DFT results

r2SCAN predicts that the (101) surface of LaPrNi8Ru2 in Pmm2 has a surface energy γ of 1.6 J/m2. r2SCAN gives the (01-15) surface of SrLaHf2N4 in R-3m a surface energy γ of 1.2 J/m2. r2SCAN gives the (100) facet of tetragonal LiGeIrO₄ in P4₁22 a surface energy γ of 1.2 J/m2. r2SCAN+rVV10 predicts that the (310) surface of Ca4SnSe5 in I4/m has a surface energy γ of 0.5 J/m2.